Computed values

r²SCAN+rVV10 predicts that one Ga atom on free-standing graphene bearing a double vacancy with 4 rim substitutions alternating between N and O (remark: not checked against measurements) has a penetration barrier through the sheet from the landing site of 1.77 eV.
r²SCAN+rVV10 predicts that a single Cr adatom on suspended graphene with one C vacancy, biaxially stretched by 2% (remark: not checked against measurements) has a penetration barrier through the sheet from the landing site of 2.63 eV.
rev-vdW-DF2 on r²SCAN+rVV10 geometries gives one gallium atom on an unsupported hexagonal BN monolayer with a 21.8° tilt boundary of five- and seven-membered rings, with B-B bonds (remark: not checked against measurements) an energy barrier for penetration through the sheet from above, measured from the landing site of 4.77 eV and a penetration barrier from below, relative to the landing site of 4.51 eV.
HSE06+rVV10 on r²SCAN+rVV10 geometries predicts that one Na atom on free-standing monolayer h-BN with a six-atom hole (one ring) whose 6 rim atoms each carry one H (remark: not checked against measurements) has a penetration barrier through the sheet from the landing site of 1.33 eV.
r²SCAN+rVV10 predicts that one Co atom on a free-standing graphene membrane with a H-terminated nanopore made by removing one six-membered ring, with 6 rim atoms bearing one H each (remark: not checked against measurements; assumes that the spin changes freely) has a penetration barrier through the sheet from the landing site of 1.01 eV.
HSE06+rVV10 on r²SCAN+rVV10 geometries gives Sb (single atom) / free-standing pristine 1L 1T-ZrS₂ (remark: not checked against measurements) a penetration barrier through the sheet from the landing site of 2.73 eV.
HSE06+rVV10 on r²SCAN+rVV10 geometries gives one Ru atom on free-standing graphene with a trivacancy (remark: not checked against measurements; leaving the opening costs more) a penetration barrier through the sheet from the landing site of 0.08 eV.
r²SCAN+rVV10 predicts that Rh (single atom) / free-standing pristine 1L 1T-ZrS₂ (remark: not checked against measurements; may not be converged) has a penetration barrier through the sheet from the landing site of 2.42 eV.